Calculated properties

When a neutral vacant Si site (site 2 of 2) in ordered Sn0.25Ge0.25Si0.5O2 (Pm, No. 6) (48-atom host supercell) is calculated with r²SCAN, the average outward displacement of the defect's nearest neighbors is 0.197 Å and the maximum host-atom displacement is 0.323 Å.
When cesium hydrogen fluoride (I4/mcm, No. 140) is calculated with LDA, the static dielectric constant ε0 is 6.
When a (110)-oriented ordered Ge0.5Si0.5O2 surface (C222_1, No. 20) (thickness t = 10.2 Å) is calculated with HSE06@PBE, the ionisation energy is 9.7 eV.
We ran GGA-PBEsol on the (100) surface of Hf3Ge2 (P4/mbm) (7.1 Å film) and found that its mean nearest-neighbour distance is 2.682 Å, its height difference between the highest and lowest nuclei in the film is 5.654 Å and its shortest interatomic contact is 2.602 Å.
We ran r²SCAN on a (111)-oriented diamond cubic elemental silicon surface (Fd-3m, No. 227) (12.6 Å thick hydrogen-passivated film) and found that its ionisation energy is 4.9 eV.
When the (001) surface of CuAl4 (C2/m) (17.8 Å film) is calculated with GGA-PBE, the surface energy per unit area is 1.0 J m-2.
We ran PBE+D3(BJ) on ordered HfSnS1.5Se2.5 (Pm, No. 6) and found that its formation enthalpy is -0.9 eV per atom.
We ran GGA-PBE on a neutral Mo antisite on the Ta site (site 1 of 2) in ordered TaW0.5Mo0.5S4 (Pmm2, No. 25) (24-atom cell, μi = μi(pure element)) (remark: doubtful: it includes the strain energy of another functional's geometry) and found that its defect formation energy is 0.4 eV.
When the (001) surface of ZrPt intermetallic (Cmcm, No. 63) (thickness t = 12.8 Å) is calculated with PW91 (remark: doubtful: it includes the strain energy of another functional's geometry), the surface energy per unit area is 1.9 J m-2.
When the tin lead sulfide SnPb3S4 (Pm-3m, No. 221) is calculated with GGA-PBEsol, the highest zone-center phonon frequency of the computed cell is 132.0 cm-1.
We ran AM05 on a (0001)-oriented film of aluminum(III) oxide (t ≈ 9 Å, outermost Al atoms replaced with Ga) and found that its conduction band minimum below the vacuum level is 2.3 eV.
When a neutral vacant Ag site (site 6 of 10) in silver copper tin antimonide Ag10Cu2Sn3Sb (Pm, No. 6) (32-atom host supercell) is calculated with GGA-PBEsol, the N(E) within ~0.4 eV of EF is 0.283 states/eV per atom.
When defect chalcopyrite cadmium indium telluride is calculated with r²SCAN (remark: doubtful: it includes the strain energy of another functional's geometry), the formation enthalpy is -0.5 eV per atom.
When YRe2SiC (Cmcm) is calculated with TPSS (remark: doubtful: it includes the strain energy of another functional's geometry), the formation enthalpy is -0.5 eV per atom.
When a (11-20)-oriented silver indium ditelluride surface (R3m, No. 160) (thickness t = 7.0 Å) is calculated with GGA-PBE, the ionisation energy is 5.0 eV.
We ran r²SCAN on PdNi3Si4 (Pm) and found that its formation enthalpy is -0.5 eV per atom.
We ran PBE+D3(BJ) on a 2D sheet of silicon(IV) sulfide (P4_2/nmc, No. 137) (number of layers: 1) and found that its average electron effective mass is 0.28 mₑ.
We ran revTPSS on a neutral F interstitial in ruthenia (P4_2/mnm, No. 136) (supercell of 24 atoms, under oxygen-rich conditions) (remark: doubtful: it includes the strain energy of another functional's geometry) and found that its defect formation energy is 1.8 eV.
We ran MACE-MPA-0 (machine-learned potential) on La2Y2ScAl3O12 (P-4, No. 81) and found that its formation enthalpy is -3.5 eV per atom.
When a neutral Zr antisite on the Hf site in ordered Hf0.5Zr0.25Ti0.25O2 (I-42m, No. 121) (24-atom host supercell) is calculated with GGA-PBEsol, the average outward displacement of the defect's nearest neighbors is 0.015 Å and the maximum host-atom displacement is 0.016 Å.
When a neutral Nb antisite on the Ru site (14-fold site) in NbRu3Al2 intermetallic (Cmmm, No. 65) (24-atom cell, μi = μi(pure element)) is calculated with PET-OMAD-S (machine-learned potential), the defect formation energy is 1.7 eV.
When a (10-10)-oriented wurtzite magnesium telluride surface (thickness t = 16.0 Å) is calculated with HSE06@PBE, the conduction band minimum below the vacuum level is 3.1 eV.
When a (001)-oriented ordered Sc0.8In0.2N surface (I4/m, No. 87) (thickness t = 9.1 Å) is calculated with LDA, the calculated lowest direct bandgap is 1.071 eV.
When the (11-20) surface of w-BN (P63mc) (5.1 Å film) is calculated with HSE06@PBE, the calculated band gap is 5.4 eV. In experiments on bulk BN (hexagonal, P63/mmc), the band gap is 6.4 eV (approximate).